First-principles data

At the mBEEF level, V5Mn6Al (Immm) (remark: doubtful) shows a density of states within about 0.4 eV of the Fermi level of 0.482 states/eV per atom, a spin polarisation near the Fermi level of 14.86 % and a largest spin moment on one atom of 2.934 μB.